Calculated properties

the Σ51 (551)[1-10] symmetric tilt grain boundary in fcc Cu; LAK + Landauer transport (remark: the same calculation in r2SCAN missed its lab check); resistance–area product (RA) 0.125 fΩ m²; mean electron reflectance 12.7 %; Landauer–Büttiker conductance per unit area 1.016 ×10¹⁵ S/m²
gas-phase reaction BCl2(NEtMe) → BHCl2 + MeN=CHMe; transition-state theory on r²SCAN-D4//PBE0-D3(BJ) (remark: not checked against measurements); log10(k∞/s⁻¹) at 200 °C -12.7; log10(k∞/s⁻¹) at 300 °C -8.2; log10(k∞/s⁻¹) at 400 °C -5.0
F_O defect in a-In-Ga-Zn-O with a cation ratio of In:Ga:Zn = 4:1:1, oxygen position formerly bound to one zinc (1.96 Å) and three indium atoms (2.09, 2.14, 2.20 Å); HSE (remark: a learned potential made the glass; not checked against measurements; one site in one model); incorporation energy of ½F₂ into the O vacancy (initial charge 0, final charge +1, Fermi energy at the CBM, negative if exothermic) -4.70 eV; incorporation energy of ½F₂ into the O vacancy (initial charge +2, final charge +1, Fermi energy at the CBM, negative if exothermic) -4.05 eV
4H-SiC, point defect V_C, C_k site, net magnetic moment 0 μB when the charge is 0 and 1 μB when it is -1; r²SCAN (remark: one charge is never the lowest (negative U)); total mass-weighted distortion ΔQ (0/-1) 2.48 amu^½ Å; maximum ionic displacement between the 0 and -1 charge states 0.29 angstrom
*C₂H₂ → *CHC + *H on the Al/Ir-terminated IrAl(110) facet; optB88-vdW//rev-vdW-DF2 (remark: not checked against measurements); energy change of the surface reaction, each species adsorbed on its own 0.55 eV
OH-terminated SiO₂(101) (α-cristobalite, single silanols, 4.9 OH nm⁻²), etch step (*O)3ZrF + HF(g) + H2O(g) → (*O)2ZrF2···*OH + H2O(g) (HF adding across the Zr-O back bond, with H2O as the proton's relay; Zr in place of the reacting Si atom), 1.63 nm² surface cell; r²SCAN+rVV10 (remark: not checked against measurements; a better way to the gas may need less); desorption energy E_des of the volatile product 0.86 eV
w-GaN:Sb with Sb at 33.3% of cation sites, zero external stress, random alloy modelled by one Ga₃₂Sb₁₆N₄₈ SQS; HSE (remark: not checked against measurements); c-axis longitudinal speed of sound under open-circuit conditions 4.63 km s⁻¹
pair of neutral Sc and Lu atoms in vacuum, b = 0 trajectory on the lowest electronic state found, as a function of relative translational energy; scalar-relativistic PBE0 (remark: not checked against measurements); distance of closest approach at 1000 eV 0.606 angstrom; distance of closest approach at 3000 eV 0.4341 angstrom
bare Mo(110), MoO2Cl2 adsorbed on a full inhibitor layer of phenol (bound by phenol → C6H5O* + ½ H2; 2.6 per nm²), 1.54 nm² cell; r²SCAN+rVV10 (remark: not checked against measurements); energy of molecular adsorption, with negative values meaning bound -1.08 eV
gaseous ZnMe(nBu), name: butyl(methyl)zinc; B2GP-PLYP-D3(BJ)//ωB97X-D3(BJ); VIE 8.83 eV
low-density a-InGaZnO₄ (ρ = 5.53 g/cm³), In atom (bonded to 5 O; to 6 O without the defect; 2.55 Å from the defect) at interstitial H (charge +1; as a hydroxyl; nearest metals Zn at 2.3 Å, Zn at 2.4 Å, In at 2.5 Å, Ga at 2.7 Å and Ga at 3.4 Å); r²SCAN (remark: not checked against measurements; a learned potential made the glass; without the cell's charged background, about 0.2 eV higher per unit of positive charge; with the core hole its sign may differ); In 1s binding energy shift without final-state effects, relative to the In average in the defect-free film 0.05 eV; In 1s binding energy shift in the initial-state approximation, relative to the same atom without the defect 0.18 eV
a shorted capacitor of polar (Pca21) Hf0.5Zr0.5O2 (111) between Ru(0001) electrodes, 6 cation planes thick, ordered alloy, hcp Ru strained to fit the film, abrupt single-domain model, polarization counted from cubic fluorite, with W in place of all the outermost cations and 1 O added for each outermost cation at its top interface, polarized away from the top interface; RPBE on r²SCAN+rVV10 geometries (remark: the same calculation in HSE06 missed its lab check; the film became distorted at an interface); electron barrier Φ_e at the interface with negative bound polarization charge 1.57 eV; electron SBH at the interface on the head side of the polarization vector 1.78 eV; hole injection barrier at the electrode from which the polarization points away 2.50 eV; hole Schottky barrier height with polarization pointing toward the interface 2.29 eV
gas-phase DEA reaction CoF₂Cl + e⁻ → CoFCl + F⁻; PBE0-D3(BJ)//ωB97X-D3(BJ) (remark: not checked against measurements); thermodynamic energy threshold E_thr at 0 K -0.22 eV
N in place of O at the 180° domain wall on (010) in polar orthorhombic (Pca21) Hf0.5Zr0.5O2, with the tetragonal pattern kept and the polar layers in register, cations ordered in planes that alternate along c, at -2% biaxial strain across the polar axis, charge -1, defect at (0.25, 0.75, 0.25) of the non-polar parent's cell, 3-fold O site, one defect per 53 Å² of wall; r²SCAN+rVV10; minimum N bond length at the lowest-energy domain-wall site 2.05 angstrom; N Bader charge at the energetically favoured wall site -1.74 e; smallest N bond length, lower-energy domain 1.97 angstrom; q_Bader(N) in the preferred domain -1.66 e
amorphous In-Ga-Zn oxide (In:Ga:Zn = 2:3:1), In atom (bonded to 6 O at 2.09 to 2.41 Å), defect-free, quenched sample 2; LAK on r²SCAN geometries (remark: such values missed their lab check, which had only other elements; a learned potential made the glass); ¹¹⁵In NQCC (C_Q) -247 MHz
gas-phase dissociative ionization e⁻ + MoCpH(CO)3 → MoCpH(CO)2 + CO⁺ + 2 e⁻; PBE0-D3(BJ)//ωB97X-D3(BJ) (remark: not checked against measurements; a ground state's spin is unsure); thermodynamic energy threshold E_thr at 0 K 16.33 eV
AlCl* dissociation to Al* and Cl* on Al-terminated RuAl(100); optB88-vdW//rev-vdW-DF2 (remark: the same calculation in rev-vdW-DF2 missed its lab check); forward barrier E_a,fwd, referenced to the adsorbed reactant 0.18 eV; transition-state energy relative to the gas-phase reactant -1.26 eV
added fluorine atom in amorphous WSi₂, one simulation box, in the deepest energy well, surrounded by Si at 1.64, 2.47 and 2.76 Å; r²SCAN (remark: a most stable site has a host atom moved to another place, and a lower one may have been missed; a learned potential made the glass); AIM charge of F -0.93 e; rough estimate of the partial volume of fluorine 13.4 Å³; maximum atomic displacement in the host (occurring for Si) 1.58 angstrom
a shorted capacitor of polar (Pca21) Hf0.5Zr0.5O2 (001) between Hf(0001) electrodes, 8 cation planes thick, ordered alloy, hcp Hf strained to fit the film, abrupt single-domain model, polarization counted from cubic fluorite, planes counted from the interface that the polarization points away from; r²SCAN+rVV10 (remark: not checked against measurements; the electrode is strained by up to 5.1%); cation ⟨q_Bader⟩ in cation layer 1 2.29 e; cation ⟨q_Bader⟩ in cation layer 2 2.67 e; cation ⟨q_Bader⟩ in cation layer 3 2.67 e; cation ⟨q_Bader⟩ in cation layer 4 2.67 e; cation ⟨q_Bader⟩ in cation layer 5 2.67 e; cation ⟨q_Bader⟩ in cation layer 6 2.67 e
wurtzite GaN with Y on 33.3% of the cation sites, (0001) film at +3% biaxial strain, one quasi-random Ga32Y16N48 cell; r²SCAN+rVV10; mean Z*_⊥(Ga), perpendicular to c 2.76 e; mean Born effective charge of gallium parallel to the c axis 2.79 e; mean Z*_⊥(Y), perpendicular to c 3.14 e; mean Born effective charge of yttrium parallel to the c axis 3.57 e; mean Z*_⊥(N), perpendicular to c -2.89 e; mean Born effective charge of nitrogen parallel to the c axis -3.05 e
gas-phase dissociation SnH2(OMe) → SnH2 + OCH3; B2GP-PLYP-D3(BJ)//ωB97X-D3(BJ) (remark: not checked against measurements); dissociation energy at 0 K 2.19 eV
gas-phase protolysis Ni(acac)2 + HCl → Ni(acac)Cl + Hacac, Hacac: acetylacetone (enol), acac: acetylacetonate; r²SCAN-D4//ωB97X-D3(BJ) (remark: the same calculation in ωB97M-V missed its lab check on transition metals' reaction enthalpies; a ground state's spin is unsure); enthalpy of reaction at 298 K 27.4 kJ mol⁻¹
Al-terminated fluorite PtAl2(111) with a flat, clean surface, cut leaving the top layer 0.85 Å over a (Pt) layer, smallest surface repeat unit; PBEsol + SOC + Boltzmann transport (remark: the same calculation in r2SCAN missed its lab check on pure metals); complement of the specularity parameter, 1 - p (0 for specular scattering) 0.719; Δρ·d per surface, thick-film limit 12.31 μΩ cm nm; 1 - p, unrelaxed (0 for a specular surface) 0.719; surface-scattering contribution to the resistivity–thickness product per surface, thick-film limit, for fully diffuse scattering (p = 0) 17.12 μΩ cm nm
monoclinic HfO₂ (space group P2₁/c, no. 14), point defect V_O, charge -1, spin 1/2, on the O site with 4 Hf at a mean 2.20 Å, about C1 symmetry, nucleus: Hf with 7 O at 2.04 to 2.26 Å, 5.75 Å from the atom with the most spin; HSE (remark: hardly checked against measurements for such a metal; the orbital term is left out, and may be large; the isotropic part lacks core polarization); A_iso(¹⁷⁷Hf) 19.7 MHz; axial hyperfine constant b of hafnium-177 with A∥ = a + 2b -0.50 MHz